According to r²SCAN+rVV10, a lone Cl2 molecule on a substrate-free, pristine SiO2 sheet with the hexagonal bilayer structure (transition-state structure for through-plane transport) has a harmonic wavenumber of the guest with the sheet held still (highest mode) of 546 cm-1, a harmonic wavenumber of the guest with the sheet held still (2nd highest mode) of 270 cm-1, a harmonic wavenumber of the guest with the sheet held still (3rd highest mode) of 265 cm-1, a harmonic wavenumber of the guest with the sheet held still (4th highest mode) of 166 cm-1 and a harmonic wavenumber of the guest with the sheet held still (5th highest mode) of 161 cm-1.

At the r²SCAN+rVV10 level, the reaction N-H* + MoO2Br2 → N-MoO2Br* + HBr on amorphous Si3N4, surface groups: 4.3 NH2/nm² + 4.3 NH/nm² (in-plane cell area 1.16 nm²) (remark: not checked against measurements; its edge-sharing tetrahedra may be unusually reactive; one patch of a glass that a learned potential made; the slab has a lower form) shows a reaction energy (from the separated reactants to the separated products) of -0.06 eV and a reaction energy (from the separated reactants to the separated products, with the surface annealed) of -0.19 eV.

According to DFT-PBEsol, Al_N in a stack of (010)-oriented m-HfO2 between (001)-oriented TiN electrodes with an O excess of 3.7 nm⁻² (2.4 Å from the outer electrode plane, interface 1, nearest neighbours 5 Ti, 9.4×10¹³ per cm²) (remark: one site in one model; the defect moves or rebonds away from this site; includes a wider rearrangement of the stack; only its sign was checked against measurements) has a shift of the electron barrier (positive if the effective work function rises) of -0.03 eV.

According to ωB97X-D3(BJ), the gas-phase TS for WF6 + SiH3NHSiH3 → W(N(SiH3)2)F5 + HF (singlet path; second reactant: a molecular model of an imide bridge; surface modeled: silicon nitride) has a magnitude of the imaginary frequency of 247 cm-1 and a total Hirshfeld charge on the first reactant's atoms of -0.03 e.

According to r²SCAN+rVV10, oxygen vacancy near the a-SiO2/a-InGaZnO4 interface (model 2) (5.4 Å into the amorphous SiO2 from interface 1, total charge 0, reaction: Si-Si + a free H atom → Si• + H-Si, or a bridge of H) (remark: one path at one site in one model; the start was held apart, and is no minimum; a doubtful saddle; no saddle lies above both ends; not checked against measurements) has a forward barrier of 0.00 eV.

At the DFT-r2SCAN level, an O atom (bonded to 3 In; 2.90 Å from the defect) at interstitial H (charge +1; as a hydroxyl; nearest metals Zn at 2.4 Å, In at 2.7 Å, In at 2.9 Å, In at 2.9 Å and In at 2.9 Å) in amorphous In-Ga-Zn oxide (In:Ga:Zn = 5:1:3) (remark: not checked against measurements; a learned potential made the glass; includes a lasting rearrangement of the glass; without the cell's charged background, about 0.2 eV higher per unit of positive charge; with the core hole its sign may differ) shows an initial-state O 1s binding-energy shift (relative to its element's mean in the defect-free film) of -0.11 eV and an initial-state O 1s binding-energy shift (relative to the same atom without the defect) of 0.41 eV.

At the RPBE//rev-vdW-DF2 level, cyclo[C(CH2CH3)(SiI3)CHCHCHCH]* → EtCp* + SiI3* on Ni/Si-terminated NiSi(111) (remark: the saddle is mainly another motion than the bond's breaking; further bonds break past the saddle) shows an activation barrier from the adsorbed reactant of 0.94 eV and an energy of the transition state relative to the gas-phase reactant of 0.82 eV.

At the transition-state theory on rev-vdW-DF2//r²SCAN+rVV10 level, the reaction HfI4 → HfI3* + I* at a full inhibitor layer of acetylacetone (enol) (bound by Hacac → C5H7O2* + ½ H2; 2.7 per nm²) on clean Cu(111) surface (1.48 nm² supercell, gas pressure 10 Pa) (remark: not checked against measurements; from a constrained structure, not a true saddle; the inhibitors move aside, over an unknown barrier; the rate leaves out the wait in a deeper state, so may be far too fast; the top may be a constrained point on the way into the layer; with estimated vibrations) shows a log10 of the rate constant of the reaction from the adsorbed state in s⁻¹ (250 °C) of 8.9.